DFT-r2SCAN run on LiInO2 (I-42d) finished: E_form = -1.85 eV/atom